Simulation summary

formula & system & functional & remark & result \\
\hline
bare Co(0001) surface & surface Co atom (bonded to H and 9 Co, and to S of the adsorbate; 0.2 Å above the adsorbate-free surface's top heavy atom) beside reacted MeSH (split into CH3S (on Co) and H (on Co)), surface coverage 1.19 nm⁻² & r2SCAN ΔSCF on r2SCAN+rVV10 geometries & its lab check passed, but had no case like this; its calibration, in a metal, may not carry over; other products may be lower; about the mean of a spin-split line & Co 2p3/2 binding energy (referenced to the Fermi level, calibrated to one measured line) 778.32 eV \\
pristine CoSi$_{2}$(111) terminated by a complete Si–Co–Si triple layer & surface Co atom (bonded to 7 Si, and to Cl of the adsorbate; 0.5 Å below the adsorbate-free surface's top heavy atom; one of 2 alike) beside reacted SOCl2 (split into OS (on Co and Si) and 2 × Cl (on Co and Si)), surface coverage 0.91 nm⁻² & r2SCAN ΔSCF on r2SCAN+rVV10 geometries & its lab check passed, but had no case like this; its calibration, in a metal, may not carry over; other products may be lower & Co 2p3/2 binding energy (referenced to the Fermi level, calibrated to one measured line) 778.28 eV \\
gaseous tricarbonyl(nitrosyl)cobalt (Co(CO)3(NO)) & Co atom (bonded to N and 3 C), isolated molecule & RPBE ΔSCF on r2SCAN+rVV10 geometries & its calibration, in a metal, may not carry over; less sure for a transition metal in a compound & Co 2p3/2 XPS binding energy on the vacuum scale with single-line experimental calibration 787.58 eV \\
bare Rh(111) & Co atom (bonded to 5 C; one of 2 alike) of intact adsorbed dicobalt hexacarbonyl tert-butylacetylene, coverage 1.01 per nm² & PBEsol ΔSCF on r2SCAN+rVV10 geometries & its lab check passed, but had no case like this; its calibration, in a metal, may not carry over; at best metastable, as a reacted form is lower; less sure for a transition metal in a compound & Co 2p3/2 binding energy (referenced to the Fermi level, calibrated to one measured line) 779.57 eV \\
gaseous tris(acetylacetonato)cobalt (Co(acac)3) & Co atom (bonded to 6 O), one molecule in free space & PBEsol ΔSCF on r2SCAN+rVV10 geometries & its calibration, in a metal, may not carry over; functionals disagree widely; less sure for a transition metal in a compound & Co 2p3/2 XPS binding energy on the vacuum scale with single-line experimental calibration 786.10 eV \\